Task: estimate the r2SCAN result for hexagonal NbWC2 (P6_3/mmc, no. 194).
Answer: shear modulus 158 GPa and Young's modulus 413 GPa

Task: estimate the r2SCAN result for anti-ThCr2Si2-type La2BiO2.
Answer: shear modulus 32 GPa and Young's modulus 82 GPa

Q: What does r2SCAN give for orthorhombic BiSeCl (Pnma, no. 62)?
A: The shear modulus is 8 GPa and the Young's modulus is 20 GPa.

Task: estimate the r2SCAN result for tetragonal PdTl2 (I4/mcm, no. 140).
Answer: shear modulus 18 GPa and Young's modulus 49 GPa